Calculated properties

## Fe diffusion along the Σ7 (321)[-111] symmetric tilt grain boundary in fcc Al
DFT-PBEsol results
remark: the same calculation in r2SCAN missed its lab check
energy penalty for substitutional occupancy by Fe relative to its most stable state there: 0.50 eV
relative energy of the Fe interstitial or interstitialcy, referenced to the most stable Fe state there: 0.00 eV

## dehydrated a-SiO2 (strained, exposed Si sites, 1.4 free OH nm⁻²), N atom (bonded to 2 C and Zr; one of 3 alike) of intact adsorbed Zr(NEtMe)4, surface concentration Γ = 0.69 nm⁻²
PBEsol ΔSCF on r²SCAN+rVV10 geometries results
remark: its lab check passed, but had no case like this; one small patch, and a learned potential made the glass; the surface is metastable, as it has a lower form; at best metastable, as a reacted form is lower
N 1s BE (vs. E_vac of the adsorbate-free surface, one-point calibration to experiment): 403.38 eV

## amorphous ternary oxide containing indium and zinc in a mole ratio of 2 to 1, O atom (bonded to 2 In and 2 Zn; to 3 In and 1 Zn without the defect; 2.08 Å from the defect) at an O vacancy (charge +2; the missing O was bonded to 2 In and 1 Zn; nearest metals Zn at 1.5 Å, In at 2.1 Å, Zn at 2.7 Å, In at 2.9 Å and Zn at 3.1 Å)
DFT (r2SCAN) results
remark: such values missed their lab check; a learned potential made the glass
¹⁷O quadrupole coupling constant (C_Q): 3.67 MHz
asymmetry parameter η of the electric field gradient tensor: 0.28

## HfO2 (space group Pca21), Al on Hf's site, net spin 1 μB at charge 0 and 0 μB at charge -1
HISS results
remark: the same atoms are lower as another defect; this method missed its lab check
ε(-1/0) − E_v: 1.60 eV
E_c − ε(-1/0): 5.37 eV

## alpha-Al2O3 (space group R-3c), F on O's site next to Ga on Al's site, in its lowest form at each charge
hybrid DFT (HSE06) results
remark: not checked against measurements
V_rel (q = +1, E_F = VBM): 4.4 Å^3
relaxation volume (charge state +1, electron reservoir at the CBM): 12.6 Å^3
sensitivity of the defect formation energy to biaxial tensile strain in the (001) plane, charge state +1, electron chemical potential at the VBM: -36 meV/%
strain derivative of the defect formation energy for uniaxial stress along [100] (tensile strain positive), charge state +1, E_F at the VBM, minimum over defect orientations: -40 meV/%
max. dE_f/dε over orientations (uniaxial stress ∥ [100], tensile ε > 0, q = +1, E_F = E_VBM): 2 meV/%

## beta-Si3N4 (space group P63/m), O on N's site next to a vacancy of N, on the N site with 3 Si neighbours at a mean 1.73 Å and the N site with 3 Si neighbours at a mean 1.74 Å, net spin 0 μB at charge +2 and 1 μB at charge +1, in a metastable form at charge +2
DFT (r2SCAN) results
remark: one charge is never the lowest (negative U); the pair isn't bound at some charges; such energies were too low in their lab check
photon energy of vertical emission on electron capture at charge +2, if radiative: 2.32 eV
vertical photoionization energy for hole emission from charge state +2: 2.67 eV

## alpha-BeO, fluorine-vacancy pair (F_O–V_Be), lowest-energy configuration for each charge state
HSEsol results
remark: not checked against measurements
lowest eigenvalue of the elastic dipole tensor in charge state 0 (positive for lattice expansion): 1.1 eV
median of the three elastic dipole tensor eigenvalues for the defect with charge 0 (positive when the crystal tends to expand): 4.7 eV
maximum eigenvalue of the elastic dipole tensor P_ij for q = 0 (positive = expansive): 5.0 eV

## Ge(100)-(2×1), with one Cl on each dimer atom, after adsorbing 3.1 O per nm², 1.28 nm² cell
r²SCAN+rVV10 results
remark: a rebuilt layer, which a real surface needn't reach; this method missed its lab check on level shifts
shift of the vacuum level from the unmodified surface, relative to the potential deep in the slab: 0.10 eV

## PdSi (space group Pnma), free-standing 0.69 nm thick (010) film, 4 atomic layers
PBEsol on rescaled r²SCAN geometries results
remark: not checked against measurements
excess energy with respect to bulk at 0 K: 0.421 eV atom⁻¹
excess energy per unit nominal surface area at 0 K: 1.59 J/m²

## amorphous InGaZnO_x (In/Ga/Zn molar ratio 2/1/3), O atom (bonded to 3 In; 3.38 Å from the defect) at interstitial H (charge -1; as a hydroxyl; nearest metals Zn at 2.5 Å, In at 2.7 Å, Zn at 2.7 Å, Zn at 2.8 Å and In at 3.1 Å)
HSE06 on r²SCAN geometries results
remark: such values missed their lab check; a learned potential made the glass; metals trap two of the electrons, and in HSE06 such forms are almost never as stable as charge +1; includes a lasting rearrangement of the glass
¹⁷O quadrupole coupling constant (C_Q): 4.67 MHz

## unsupported (110) thin film of I41/amd anatase TiO2 with a thickness of 12 metal-atom layers, HF coverage of 1 per 25 Å² on each side
r²SCAN+rVV10 results
remark: not checked against measurements
average bond length of surface OH bridging 2 metal atoms: 1.98 Å
average net charge from Bader analysis of surface OH attached to 2 metal centers: -0.59 e

## Si adatom on Ag(110)
r²SCAN+rVV10 results
energy change on exchange with a top-layer atom: 0.133 eV

## H/Mo(110) at a coverage of 4.8 atoms/nm², recoil ejection of MoH from the surface, whole MoH group kicked away from the surface along its normal, ligands shared with neighbours included, 10 Mo-Mo, 1 Mo-H and 2 H-Mo surface bonds, Mo 1.10 Å below the topmost atom, 0.84 nm² slab cell at 0 K, single trajectory, 7.958 eV recoil, fragment = kicked atoms and clinging ligands, less whatever has broken away
r²SCAN molecular dynamics results
Δz of the departing fragment at 13.99 fs: 0.54 Å
Δz of the departing fragment at 27.19 fs: 1.00 Å
Δz of the departing fragment at 44.79 fs: 1.56 Å
Δz of the departing fragment at 62.39 fs: 2.04 Å
Δz of the departing fragment at 84.39 fs: 2.53 Å
Δz of the departing fragment at 110.79 fs: 3.00 Å

## 4H-SiC (space group P63mc, hexagonal), mercury-on-silicon substitution, 4H polytype, charge 0, spin 1, on the hexagonal site of Si, about Cs symmetry, nucleus: Hg with 4 C at 2.12 to 2.21 Å, part of the defect, 2.21 Å from the atom with the most spin
r²SCAN on HSE06 geometries results
atomic spin population (Voronoi partitioning): 0.202 electrons

## clean (001) surface of Si0.5Ge0.5, 2×1-reconstructed, band of the bend of SiH bonded to two Cl and Si (the higher in wavenumber of 2 such; one mode per cell) at the reacting site after the step SiH2Cl2(g) → SiHCl2* + H* (at the two atoms of one dimer (bare Si and bare Si)), in-plane cell area of 2.5 nm²
r²SCAN+rVV10 results
remark: not checked against measurements; the product may have lower forms
IR intensity per cell from the dynamic dipole normal to the surface: 1.0 km/mol

## Co (space group P63/mmc), P on Co's site at the basal ⟨a⟩ edge dislocation, Burgers vector 1/3⟨11-20⟩, line along ⟨1-100⟩, glide plane (0001), one defect per 8.7 Å of line
RPBE results
shortest bond length of P at the dislocation core: 2.32 Å
Löwdin atomic charge of P at the dislocation core: -0.49 e
m_Hirshfeld(P) at the dislocation core: 0.06 μB
separation between the most favourable binding site and the centre of the dislocation core: 5.0 Å
ΔV/V (Voronoi) of its most favorable site in the clean core: -2.4 %

## gaseous Cu(PMe3), name: (trimethylphosphine)copper
binary-encounter-Bethe (BEB) theory on G0W0 levels//ωB97X-D3(BJ) results
remark: not checked against measurements
ionization rate constant K_iz for Maxwellian electrons at T_e = 2 eV: 3.3e-15 m³/s
ionization rate constant K_iz for Maxwellian electrons at T_e = 3 eV: 1.2e-14 m³/s
ionization rate constant K_iz for Maxwellian electrons at T_e = 5 eV: 4.2e-14 m³/s
ionization rate constant K_iz for Maxwellian electrons at T_e = 10 eV: 1.5e-13 m³/s

## I-adsorbed Si(111) (θ = 5.2 I/nm², clean starting surface: 2×2 with adatoms and rest atoms), reaction I(g) → I(surface), surface area of 1.53 nm² per cell
r²SCAN+rVV10 results
remark: this method missed its lab check on metals; a rebuilt layer, which a real surface needn't reach
integral reaction energy at this coverage, averaged from zero coverage: -3.00 eV

## amorphous ternary oxide containing indium and gallium in a mole ratio of 1 to 2, Ga atom (with a share of the trapped electrons; neighbours O at 1.87, 1.89 and 1.91 Å; nearest metal Ga at 2.53 Å; 2.46 Å from the defect) at interstitial H (charge -1; as a hydroxyl; nearest metals Ga at 2.5 Å, Ga at 2.6 Å, In at 2.6 Å, Ga at 2.8 Å and In at 2.8 Å)
HSE06 on r²SCAN geometries results
remark: such values missed their lab check; a learned potential made the glass; metals trap two of the electrons, and in HSE06 such forms are almost never as stable as charge +1; includes a lasting rearrangement of the glass
C_Q(⁷¹Ga): -18.5 MHz
asymmetry parameter η of the electric field gradient tensor: 0.43

## TiN/o-Hf0.5Zr0.5O2/TiN stack in short circuit ((001)-oriented Pca2_1 film, Ti-terminated (111) electrodes), 8 cation planes thick, ordered alloy, rock-salt TiN strained to fit the film, abrupt single-domain model, polarization counted from cubic fluorite, with 1/6 O added for each outermost cation at its top interface, at the top electrode
RPBE on r²SCAN+rVV10 geometries results
remark: the same calculation in r2SCAN+rVV10 missed its lab check; sensitive to spin; includes any change in the interface's bonding
Φ_n(P away from electrode) − Φ_n(P toward electrode): 0.12 eV

## the reaction Rh(cod)(Cp)* → Rh(Cp)* + cod* on Rh(211) precovered with 7.9 O per nm², 1.78 nm² cell, cod: 1,5-cyclooctadiene
r²SCAN+rVV10//rev-vdW-DF2 results
remark: the same calculation in rev-vdW-DF2 missed its lab check on clean surfaces' barriers; DFT didn't follow the whole path; the slab's lower magnetic state isn't used
E_a,app (from the gas-phase reactant): -0.28 eV

## La2O3(0001) (hexagonal, hydroxylated, 10.0 OH/nm²), band of the O-H stretch of weakly hydrogen-bonded OH bonded to three La (the lower in wavenumber of 2 such; one mode per cell) at the reacting site before the step O-H* + O-HfCl3* → (O)2HfCl2* + HCl (earlier: HfCl4 binds at O-H and loses Cl as HCl), in-plane cell area of 1.2 nm²
r²SCAN+rVV10 results
remark: such values missed their lab check in r2SCAN+rVV10; one of several forms of this termination
harmonic frequency ω: 3677 1/cm
harmonic frequency with H replaced by D: 2677 1/cm

## sixfold-coordinated site on the α-AlF3 (01-12) surface, ligand transfer F* + BBr3 → Br* + BFBr2, which hands Br to a top Al atom (originally bonded to 6 F), surface area of 1.92 nm² per cell
r²SCAN+rVV10 results
zero-point energy contribution to the activation energy from the adsorbed state: 0.00 eV
ZPE correction to the transition-state energy (vs. separated reactants): 0.04 eV
zero-point energy contribution to the adsorption energy prior to reaction: 0.04 eV
ZPE(separated products) − ZPE(separated reactants): 0.01 eV

## clean AlN(10-10) surface, ordered monolayer of the phosphonic acid C11H25O3P (R-PO(OH)2 → RPO3H* + H*, R = undecyl, H* on a surface anion), surface density 4.32 molecules per nm², 2 in each cell
rev-vdW-DF2 results
remark: this kind of calculation missed its lab check; protons moved, so the layer isn't quite the equation's product; the molecules pull a cation off the surface, and may etch it
coating thickness t (highest atom of the surface before coating to highest atom of the monolayer, H ignored): 14.3 Å

## amorphous InGaZnO_x (In/Ga/Zn molar ratio 5/1/3), In atom (bonded to 5 O; 2.61 Å from the defect) at an O vacancy holding one H (charge +1; as H on metal; the missing O was bonded to 2 In and 2 Zn; nearest metals In at 1.9 Å, Zn at 2.0 Å, Zn at 2.4 Å, In at 2.6 Å and Ga at 3.5 Å)
DFT (r2SCAN) results
remark: not checked against measurements; a learned potential made the glass; without the cell's charged background, about 0.2 eV higher per unit of positive charge; with the core hole its sign may differ
initial-state ΔBE(In 1s) vs. the In mean in the defect-free film: 0.05 eV
In 1s binding energy shift in the initial-state approximation, relative to the same atom without the defect: -0.34 eV

## pristine monoclinic HfO2(-111), reaction Hf(dmae)2* + Hdmae(g) → Hf(dmae)3* + H* (on O) (dmae = 2-dimethylaminoethoxide) at a top Hf atom (originally bonded to 6 O), surface area of 1.31 nm² per cell
HSE06-D3(BJ)//r²SCAN+rVV10 results
remark: not checked against measurements; a state may be metastable; crowded by its periodic images
reaction energy of the ligand's uptake: -0.98 eV

## InGaZnO4 in a low-density amorphous state at 5.53 g/cm³, O atom (neighbours Ga at 1.84 Å (which has 4 O), In at 2.10 Å (4 O), In at 2.14 Å (4 O); 3.48 Å from the defect) at an O vacancy (charge 0; the missing O was bonded to 3 In and 1 Zn; nearest metals In at 1.7 Å, Zn at 2.0 Å, In at 2.5 Å, In at 2.9 Å and In at 2.9 Å), spectrum broadened by 1 eV, photon energies calibrated using the experimental ZnO peak
LAK with a full core hole on r²SCAN geometries results
remark: such values missed their lab check; a learned potential made the glass
leading-edge position of the O K-edge XAS at σ_abs = 0.25 Mb: 531.61 eV
center of gravity of the O K-edge absorption from 528 to 548 eV: 538.28 eV
O K-edge XAS peak position (1st of 4 peaks): 534.5 eV
O K-edge XAS peak position (peak 2 of 4): 538.4 eV
E_peak (O K-edge absorption, peak 3 of 4): 540.6 eV
O K-edge XAS peak position (4th of 4 peaks): 543.5 eV

## amorphous Ga-Zn oxide (Ga:Zn = 2:1), Zn atom (bonded to 4 O; 3.43 Å from the defect) at an O vacancy (charge 0; the missing O was bonded to 3 Ga; nearest metals Ga at 1.6 Å, Ga at 1.7 Å, Zn at 3.4 Å, Zn at 3.4 Å and Ga at 3.5 Å)
DFT (r2SCAN) results
remark: not checked against measurements; a learned potential made the glass; includes a lasting rearrangement of the glass; with the core hole its sign may differ
initial-state ΔBE(Zn 1s) vs. the Zn mean in the defect-free film: -0.21 eV
Zn 1s binding energy shift in the initial-state approximation, relative to the same atom without the defect: 0.01 eV

## loss of the hmds ligand from gas-phase AsCl2(hmds) to give AsCl2, hmds: bis(trimethylsilyl)amido
B2GP-PLYP-D3(BJ)//ωB97X-D3(BJ) results
remark: not checked against measurements
dissociation energy at 0 K: 3.34 eV

## isolated slab with 6 metal-atom layers built from bulk P42/nmc ZrO2 in the (101) orientation, hkl for a 3.6 × 3.6 × 5.2 Å cell, adsorbate-free, 2 Zr → In substitution + 1 O vacancy per 45 Å² cell, In in cation layer 2 (surface = 1)
r²SCAN+rVV10 results
remark: not checked against measurements
In solution energy with bixbyite In2O3 as the In source and monoclinic ZrO2 as the sink: 0.288 eV per In
doping-induced change in the vacuum level difference (dopant-side surface minus opposite surface): -0.91 eV

## zinc-blende CdTe (space group F-43m), P on Te's site next to P on Te's site, charge +2, C1 symmetry, local vibrational mode: the 2nd highest of 7 found about its light atoms, mainly a stretch of Cd-P
PBEsol at r²SCAN's lattice results
vibrational wavenumber in the harmonic approximation using a cell with 64 sites and a single k point: 314 1/cm

## bare θ-TaN(0001), ending in Ta, surface Ta atom (bonded to H and 3 N; level with the adsorbate-free surface's top heavy atom; one of 2 alike) beside reacted EtSH (split into C2H5 (on Ta), S (on Ta) and H (on Ta)), surface concentration Γ = 1.12 nm⁻²
r²SCAN on r²SCAN+rVV10 geometries results
remark: the surface is metastable, as it has a lower form; other products may be lower
initial-state Bader charge of Ta (no core hole): 0.99 e
final-state Bader charge of Ta, including the core-hole charge: 0.28 e
spread of the Ta 4f7/2 initial-state shifts across like atoms (highest minus lowest): 0.16 eV